[r2SCAN+D4] Ag₂BC₁₁F₁₀ in Cm, no. 8, dopant pair: middle (remark: doubtful: the reference from which the result counts may be unsound): pair binding energy (negative = bound) = -2.065 eV
[r2SCAN] Mo₃Nb in Fm3̄m, no. 225: length of lattice vector a = 6.368 angstrom
[LDA] CoLaOP(100) in P4/nmm, no. 129, thickness t = 5.8 Å: net magnetization = 0.00 μ_B/atom
[HSE06] trirutile Cr₂O₆W(100), thickness t = 9.1 Å (remark: not the ground state): calculated E_gap = 1.79 eV
[r2SCAN+D3(BJ)-ATM] ilmenite-type O₃SiZn in R3̄, no. 148: calculated widest DOS gap near the Fermi level EF = 4.790 eV, calculated energy gap between occupied and unoccupied states = 4.790 eV
[HSE12s] CsCl-type RuSi in Pm3̄m, no. 221: DOS within ~0.4 eV of EF = 0.102 states/eV per atom
[SevenNet-l3i5 (machine-learned potential)] Ba₄Nb₂O₉ in P6₃/m, no. 176, Ta dopant on a Nb site (Ta_Nb), substituted fraction x = 1/4: ΔE_sub = -1.05 eV
[PBEsol] Pd₇PtRu in Imm2, no. 44: DOS spin polarization near EF = 0.36 %
[LDA] Ga2SiSe in I-42d, (110) surface, 8.0 Å film: calculated E_gap = 0.86 eV
[HSEsol] GeVY in P4/nmm, no. 129: net magnetization = 0.19 μ_B/atom
[PBEsol] Cr₂Fe₅(001) in I4/mmm, no. 139, thickness t = 9.6 Å: DOS within ~0.2 eV of EF = 1.250 states/eV per atom, DOS spin polarization near EF = 61.17 %, maximum spin magnetic moment on a single atom = 2.490 Bohr magnetons
[PET-OMat-S (machine-learned potential)] Y3Au5 in P-62m: elastic stiffness coefficient c44 = 36.37 GPa, VRH Poisson's ratio = 0.340, longitudinal sound velocity vl (polycrystalline) = 3.366 km s⁻¹, S-wave velocity of the polycrystalline material = 1.659 km s⁻¹, Debye temperature derived from elastic moduli = 196.4 K